DFT results

With r2SCAN, we obtain for polar orthorhombic (Pca21) HfO₂ with Al on 6.25% of the cation sites and Ta on 6.25% of the cation sites ((001) film at -2% biaxial strain, one quasi-random Hf28Al2Ta2O64 cell, uniform polarization reversal with the polar and spacer layers swapping roles) (remark: the same calculation in r2SCAN+rVV10 missed its lab check; real films switch at far lower fields) an E_c,int from the path's maximum slope, forward direction of 17.6 MV/cm and a theoretical intrinsic coercivity from the steepest slope of the polarization-reversal path, backward of 15.6 MV/cm.
With r2SCAN+rVV10, we obtain for C-doped Pca2₁ ZrO₂ with C substituting on 1.56% of the anion sublattice and compensating O vacancies on 1.56% of O sites (stress-free, Zr32CO62 cell, uniform polarization reversal through the tetragonal structure) (remark: this method missed its lab check; real films switch at far lower fields) an E_c,int from the path's maximum slope, forward direction of 5.8 MV/cm and a theoretical intrinsic coercivity from the steepest slope of the polarization-reversal path, backward of 5.7 MV/cm.
Calculations on wurtzite Al0.75Sc0.25N with Zr on 6.25% of the cation sites and compensating vacancies on 2.08% of the cation sites ((0001) film at 0% biaxial strain, one quasi-random Al32Sc12Zr3N48 cell, uniform polarization reversal through the layered hexagonal structure) with r2SCAN (remark: the same calculation in r2SCAN+rVV10 missed its lab check; real films switch at far lower fields) yield an E_c,int from the path's maximum slope, forward direction of 21.0 MV/cm and a theoretical intrinsic coercivity from the steepest slope of the polarization-reversal path, backward of 20.5 MV/cm.
With r2SCAN+rVV10, we obtain for polar orthorhombic (Pca21) HfO2 with Sc on 3.12% of the cation sites and H on 1.56% of the anion sites (stress-free, one quasi-random Hf31ScO63H cell, uniform polarization reversal with the polar and spacer layers swapping roles) (remark: this method missed its lab check; another path to the same state is lower; real films switch at far lower fields) an E_c,int from the path's maximum slope, forward direction of 18.2 MV/cm and a theoretical intrinsic coercivity from the steepest slope of the polarization-reversal path, backward of 16.8 MV/cm.
With LDA, we obtain for polar o-Hf₀.₅Zr₀.₅O₂ with 6.25% of the cations replaced by Sr and 3.12% of the O sites left vacant as compensation ((111) film at -2% biaxial strain, one quasi-random Hf15Zr15Sr2O62 cell, uniform polarization reversal with oxygen crossing the cation planes, through Pbcm) (remark: the same calculation in r2SCAN+rVV10 missed its lab check; real films switch at far lower fields) an E_c,int from the path's maximum slope, forward direction of 15.7 MV/cm and a theoretical intrinsic coercivity from the steepest slope of the polarization-reversal path, backward of 18.6 MV/cm.
With r2SCAN, we obtain for polar orthorhombic (Pca21) HfO2 with Ba on 6.25% of the cation sites and compensating vacancies on 3.12% of the O sites ((001) film at +2% biaxial strain, one quasi-random Hf30Ba2O62 cell, uniform polarization reversal with oxygen crossing the cation planes, through Pbcm) (remark: the same calculation in r2SCAN+rVV10 missed its lab check; real films switch at far lower fields) an E_c,int from the path's maximum slope, forward direction of 18.2 MV/cm and a theoretical intrinsic coercivity from the steepest slope of the polarization-reversal path, backward of 18.2 MV/cm.
Calculations on polar orthorhombic (Pca21) HfO₂ with Ca on 3.12% of the cation sites and Nb on 6.25% of the cation sites (stress-free, one quasi-random Hf29Nb2CaO64 cell, uniform polarization reversal with oxygen crossing the cation planes, through Pbcm) with PBEsol (remark: the same calculation in r2SCAN+rVV10 missed its lab check; real films switch at far lower fields) yield an E_c,int from the path's maximum slope, forward direction of 18.8 MV/cm and a theoretical intrinsic coercivity from the steepest slope of the polarization-reversal path, backward of 19.7 MV/cm.
Calculations on polar orthorhombic (Pca21) ZrO₂ with La on 6.25% of the cation sites and Nb on 6.25% of the cation sites ((001) film at -2% biaxial strain, one quasi-random Zr28La2Nb2O64 cell, uniform polarization reversal with the polar and spacer layers swapping roles) with r2SCAN (remark: the same calculation in r2SCAN+rVV10 missed its lab check; real films switch at far lower fields) yield an E_c,int from the path's maximum slope, forward direction of 7.4 MV/cm and a theoretical intrinsic coercivity from the steepest slope of the polarization-reversal path, backward of 8.4 MV/cm.
Calculations on wurtzite Zn₀.₆₇Mg₀.₃₃O with 2.08% of the anions replaced by Se (stress-free, one quasi-random Zn32Mg16O47Se cell, uniform polarization reversal through the layered hexagonal structure) with r2SCAN (remark: the same calculation in r2SCAN+rVV10 missed its lab check; real films switch at far lower fields) yield an E_c,int from the path's maximum slope, forward direction of 13.7 MV/cm and a theoretical intrinsic coercivity from the steepest slope of the polarization-reversal path, backward of 12.7 MV/cm.
Calculations on hexagonal wurtzite Al₀.₆₇Sc₀.₃₃N with a cation-site Hf fraction of 8.33% and an anion-site C fraction of 8.33% (stress-free, one quasi-random Al28Sc16Hf4C4N44 cell, uniform polarization reversal through the layered hexagonal structure) with LDA (remark: the same calculation in r2SCAN+rVV10 missed its lab check; real films switch at far lower fields) yield an E_c,int from the path's maximum slope, forward direction of 6.1 MV/cm and a theoretical intrinsic coercivity from the steepest slope of the polarization-reversal path, backward of 4.2 MV/cm.
With LDA, we obtain for polar orthorhombic (Pca21) ZrO₂ with Ge on 6.25% of the cation sites and Ti on 6.25% of the cation sites (stress-free, one quasi-random Zr28Ge2Ti2O64 cell, uniform polarization reversal through the tetragonal structure) (remark: the same calculation in r2SCAN+rVV10 missed its lab check; the polar phase is strongly distorted; real films switch at far lower fields) an E_c,int from the path's maximum slope, forward direction of 11.0 MV/cm and a theoretical intrinsic coercivity from the steepest slope of the polarization-reversal path, backward of 9.3 MV/cm.
Calculations on the polar o-phase of ZrO₂ (Pca2₁) ((011) film at 0% biaxial strain, uniform polarization reversal through the tetragonal structure) with r2SCAN (remark: the same calculation in r2SCAN+rVV10 missed its lab check; real films switch at far lower fields) yield an E_c,int from the path's maximum slope, forward direction of 10.3 MV/cm and a theoretical intrinsic coercivity from the steepest slope of the polarization-reversal path, backward of 10.4 MV/cm.